Compound; System; Functional; Remark; C_Q (e²qQ/h) of ¹⁷O [MHz]
a-InGaZnO4 (low density, 5.53 g/cc); "O atom (bonded to 2 Ga and 1 Zn; 3.95 Å from the defect) at interstitial H (charge +1; as a hydroxyl; nearest metals Zn at 2.5 Å, In at 2.6 Å, Zn at 2.6 Å, Ga at 2.7 Å and Zn at 2.9 Å)"; LAK on r2SCAN geometries; "such values missed their lab check; a learned potential made the glass; the structure isn't a minimum in HSE06; includes a lasting rearrangement of the glass"; 5.19